DFT results

A Tc-for-In substitution in InP (net spin 1 μB at charge +1 and 0 μB at charge 0) was studied in DD-r²SCAN (remark: such values missed their lab check), where its Franck–Condon relaxation energy in charge state +1 after a vertical transition from charge state 0 equals 0.10 eV, its SHR in charge state +1, from the geometry of charge state 0 equals 4.5, its effective phonon energy at charge +1, +1/0 configuration coordinate equals 18 meV, its Franck–Condon relaxation energy in charge state 0 after a vertical transition from charge state +1 equals 0.10 eV, its SHR in charge state 0, from the geometry of charge state +1 equals 4.5 and its effective phonon energy at charge 0, +1/0 configuration coordinate equals 18 meV. Within DD-r²SCAN, W on Hf's site next to interstitial H in monoclinic HfO2 (P21/c) (net spin 2 μB at charge +1 and 1 μB at charge 0, in a metastable form at charge +1) (remark: such values missed their lab check) is found to have a Franck–Condon relaxation energy in charge state +1 after a vertical transition from charge state 0 of 3.11 eV and a Franck–Condon relaxation energy in charge state 0 after a vertical transition from charge state +1 of 2.44 eV. Mg on In's site next to a vacancy of In in bixbyite In2O3 (Ia-3) (on the In site with 6 O neighbours at a mean 2.18 Å and the In site with 6 O neighbours at a mean 2.19 Å, net spin 0 μB at charge -2 and 1 μB at charge -3, in a metastable form at charge -2) was studied in r2SCAN meta-GGA (remark: one charge is never the lowest (negative U); a lower electronic state was found; the pair isn't bound at some charges; from an extrapolated curve; such values missed their lab check), where its Franck–Condon relaxation energy in charge state -3 after a vertical transition from charge state -2 equals 3.60 eV. Within r2SCAN meta-GGA, interstitial Pt in α-Al2O3 (R-3c) (net spin 0 μB at charge +2 and 1 μB at charge +1) (remark: such values missed their lab check) is found to have a Franck–Condon relaxation energy in charge state +2 after a vertical transition from charge state +1 of 1.77 eV, a SHR in charge state +2, from the geometry of charge state +1 of 69, an effective phonon energy at charge +2, +2/+1 configuration coordinate of 21 meV, a Franck–Condon relaxation energy in charge state +1 after a vertical transition from charge state +2 of 1.90 eV, a SHR in charge state +1, from the geometry of charge state +2 of 71 and an effective phonon energy at charge +1, +2/+1 configuration coordinate of 22 meV.